| formula | symmetry | system | functional | remark | electron affinity χ [eV] | measured |
|---|---|---|---|---|---|---|
| GeSi₅(0001) surface | R32, No. 155 | 12.7 Å film, hydrogen-capped | PBEsol | - | 3.84 | - |
| Cs2Ga2As2O | - | (110) film, about 8 Å thick (on the ordered crystal's own axes), with Rb for the outermost Cs | LDA | - | 2.42 | - |
| Al₂GaIn₃N₆(100) surface | C2, No. 5 | 14.9 Å film | HSEsol | - | 4.02 | - |
| AgBO2 | I-42d | (110) surface, 4.9 Å film | revTPSS | - | 3.74 | - |
| PdBaO₃(112̄0) surface | P6₃mc, No. 186 | 5.7 Å film | r2SCAN+rVV10 | - | 3.21 | - |
| α-quartz SiO2 | P3221 | (0001) surface, 7.3 Å film | r2SCAN+rVV10 | - | 4.49 | SiO2 (phase not stated): electron affinity 0.9 eV |
| AgLaF₄(101) surface | P4/mmm, No. 123 | 13.2 Å film | SG4 | - | 3.25 | - |
| WLa₂N₄(001) surface | Fddd, No. 70 | 9.8 Å film | r2SCAN+SOC | - | 3.48 | - |
| MgCd2S3 | P-3m1 | (10-10) surface, 9.8 Å film | PBEsol | - | 4.54 | - |
| A-type yttrium(III) oxide(101̄1) surface | - | 22.1 Å film | r2SCAN | - | 1.05 | Y2O3 (Ia-3): electron affinity 1.84 eV |
| AlCsH₂(100) surface | Cmcm, No. 63 | 11.9 Å film | vdW-DF | - | 1.27 | - |
| CdNaPS₄(100) surface | I4̄, No. 82 | 12.8 Å film | TASK | - | 2.76 | - |
| NbSe₂IBr | P1̄, No. 2 | 2D form, 2 layers | HSE06+D3(BJ) | - | 3.83 | - |
| Ag₂Ca₃F₈(100) surface | P2/m, No. 10 | 20.0 Å film | HSE06 | - | 3.01 | - |
| GaRbCs₂F₆(110) surface | Fm3̄m, No. 225 | 9.7 Å film | r2SCAN+rVV10+SOC | - | 1.41 | - |
| HfSHBr | R3m, No. 160 | 2D form, 2 layers | r2SCAN+D3(BJ) | doubtful | 5.70 | - |